Computed values

Formula; Theory; Remark; Result; expt.
orthorhombic PdF4 (010) covered by tetragonal WB (112); r2SCAN+rVV10 with HSE06 band edges; this method failed a lab check: a barrier's change between two metals on one substrate; "electron barrier 1.15 eV; hole barrier 1.80 eV"; -
orthorhombic Sr3GeO (100) covered by L12 CuAu3 (110); r2SCAN+rVV10 with HSE06 band edges; this method failed a lab check: a barrier's change between two metals on one substrate; "electron barrier 0.708 eV; hole barrier -0.0505 eV"; -
Ni2Ge on top of Ge (110); r2SCAN with HSE06 band edges; -; "electron barrier 0.660 eV; hole barrier -0.00750 eV"; -
P63/mmc Hf2S(0001) on Fm-3m Mg2Ge(111); r2SCAN+rVV10 with HSE06 band edges; this method failed a lab check: a barrier's change between two metals on one substrate; "electron barrier -0.0969 eV; hole barrier 0.518 eV"; -
tetragonal Ba2OTe (001) covered by cubic YZn (100); r2SCAN+rVV10 with HSE06 band edges; this method failed a lab check: a barrier's change between two metals on one substrate; "electron barrier 0.651 eV; hole barrier 1.76 eV"; -
TiSi2-type RuAl2 (001) covered by hcp Er (0001); r2SCAN+rVV10 with HSE06 band edges; "this method failed a lab check: a barrier's change between two metals on one substrate; 4f levels left out"; "electron barrier 0.853 eV; hole barrier -0.260 eV"; -
orthorhombic Sr3GeO (100) covered by fcc Au (110); r2SCAN+rVV10 with HSE06 band edges; this method failed a lab check: a barrier's change between two metals on one substrate; "electron barrier 0.695 eV; hole barrier -0.0378 eV"; -
monoclinic YNbO4 (010) covered by fcc Ag (110); r2SCAN+rVV10 with HSE06 band edges; this method failed a lab check: a barrier's change between two metals on one substrate; "electron barrier 0.644 eV; hole barrier 4.54 eV"; -
Pm-3m YMg(100) on I-42m Cu2CdGeTe4(001); r2SCAN+rVV10 with HSE06 band edges; this method failed a lab check: a barrier's change between two metals on one substrate; "electron barrier 0.487 eV; hole barrier 0.0384 eV"; -
double perovskite Ca3WO6 (001) covered by tetragonal MnPd (001); r2SCAN+rVV10 with HSE06 band edges; this method failed a lab check: a barrier's change between two metals on one substrate; "electron barrier 0.317 eV; hole barrier 4.30 eV"; -
NiSi on top of CdSe (10-10); r2SCAN with HSE06 band edges; "this method failed a lab check: a barrier's change between two contacts on one III–V crystal; this method failed a lab check: a barrier's change between two nitrides or other such compounds on Si or Ge"; "electron barrier 0.119 eV; hole barrier 1.30 eV"; -
SiO2 (001) (I-42d) covered by fcc Ni (100); r2SCAN+rVV10 with HSE06 band edges; this method failed a lab check: a barrier's change between two metals on one substrate; "electron barrier 3.36 eV; hole barrier 4.47 eV"; Ni on SiO2 (amorphous): Schottky barrier for electrons = 3.7 eV (film, photoresponse)
PbFCl-type BaHBr (001) covered by hexagonal Zr (10-10); r2SCAN+rVV10 with HSE06 band edges; this method failed a lab check: a barrier's change between two metals on one substrate; "electron barrier 0.875 eV; hole barrier 3.20 eV"; -
spinel Mg2GeO4 (111) covered by fcc Al (111), fit 2; r2SCAN+rVV10 with HSE06 band edges; this method failed a lab check: a barrier's change between two metals on one substrate; "electron barrier 2.15 eV; hole barrier 3.10 eV"; -
4H-SiC/a-InYO3 interface; r2SCAN with hybrid band edges; "a learned potential made the glass; this method failed a lab check: barrier for electrons"; electron barrier -1.08 eV; -
1L WSSe (Se side down)/Pd (110) interface; r2SCAN+rVV10 with HSE06 band edges; this method failed a lab check: a barrier's change between two contacts, against spectra; "electron barrier 1.23 eV; hole barrier 0.696 eV"; -
orthorhombic GeS (100) covered by tetragonal Hf3Ge2 (100), fit 3; r2SCAN+rVV10 with HSE06 band edges; this method failed a lab check: a barrier's change between two metals on one substrate; "electron barrier 0.643 eV; hole barrier 1.05 eV"; -
1L HfSe2/Pt (100) interface; r2SCAN+rVV10 with HSE06 band edges; "the sheet didn't stay whole; this method failed a lab check: a barrier's change between two contacts, against spectra"; "electron barrier 0.788 eV; hole barrier 0.348 eV"; -
cubic RbCaF3 (110) covered by bcc Na (110); r2SCAN+rVV10 with HSE06 band edges; this method failed a lab check: a barrier's change between two metals on one substrate; "electron barrier 1.52 eV; hole barrier 7.19 eV"; -
monoclinic AlWO4 (20-1) covered by fcc Ag (110); r2SCAN+rVV10 with HSE06 band edges; this method failed a lab check: a barrier's change between two metals on one substrate; "electron barrier 0.332 eV; hole barrier 2.00 eV"; -
tetragonal ZrO2 (101) covered by fcc Al (111), fit 2; r2SCAN+rVV10 with HSE06 band edges; this method failed a lab check: a barrier's change between two metals on one substrate; "electron barrier 1.29 eV; hole barrier 4.40 eV"; Al on ZrO2: Schottky barrier for electrons = 1.6 eV (film, internal photoemission)
cubic GeTe (110) covered by tetragonal HfSiS (001); r2SCAN+rVV10 with HSE06 band edges; this method failed a lab check: a barrier's change between two metals on one substrate; "electron barrier 0.361 eV; hole barrier -0.0794 eV"; -
Ruddlesden-Popper Ba2ZrS4 (001) covered by tetragonal Ti5Si4 (101), fit 2; r2SCAN+rVV10 with HSE06 band edges; this method failed a lab check: a barrier's change between two metals on one substrate; "electron barrier -1.18 eV; hole barrier 2.54 eV"; -
Er on top of AlAs (001); r2SCAN with HSE06 band edges; "this method failed a lab check: a barrier's change between two contacts on one III–V crystal; this method failed a lab check: a barrier's change between two nitrides or other such compounds on Si or Ge; 4f levels left out"; "electron barrier 0.254 eV; hole barrier 1.74 eV"; -
cubic CuI (110) covered by cubic LaZn (110); r2SCAN+rVV10 with HSE06 band edges; this method failed a lab check: a barrier's change between two metals on one substrate; "electron barrier 1.04 eV; hole barrier 1.52 eV"; -
zircon-type HfSiO4 (110) covered by fcc Ag (100); r2SCAN+rVV10 with HSE06 band edges; this method failed a lab check: a barrier's change between two metals on one substrate; "electron barrier 2.07 eV; hole barrier 5.22 eV"; -
hexagonal CuAlO2 (10-10) covered by hexagonal WN (10-10), fit 2; r2SCAN+rVV10 with HSE06 band edges; this method failed a lab check: a barrier's change between two metals on one substrate; "electron barrier 1.48 eV; hole barrier 2.02 eV"; -
trigonal La2O2S (0001) covered by cubic NiAl (111); r2SCAN+rVV10 with HSE06 band edges; this method failed a lab check: a barrier's change between two metals on one substrate; "electron barrier 0.487 eV; hole barrier 3.60 eV"; -
InSe (0001) (P63/mmc) covered by monoclinic NbAs2 (20-1); r2SCAN+rVV10 with HSE06 band edges; this method failed a lab check: a barrier's change between two metals on one substrate; "electron barrier 0.218 eV; hole barrier 0.904 eV"; -
P4/mbm YB4(001) on R-3m AgScO2(01-12); r2SCAN+rVV10 with HSE06 band edges; this method failed a lab check: a barrier's change between two metals on one substrate; "electron barrier 1.22 eV; hole barrier 2.30 eV"; -
1L SnSe/Sc (0001) interface; r2SCAN+rVV10 with HSE06 band edges; "the sheet didn't stay whole; this method failed a lab check: a barrier's change between two contacts, against spectra"; "electron barrier 0.803 eV; hole barrier 0.742 eV"; -
pyrochlore Gd2Sn2O7 (110) covered by fcc Ag (111); r2SCAN+rVV10 with HSE06 band edges; "this method failed a lab check: a barrier's change between two metals on one substrate; 4f levels left out"; "electron barrier 1.74 eV; hole barrier 2.81 eV"; -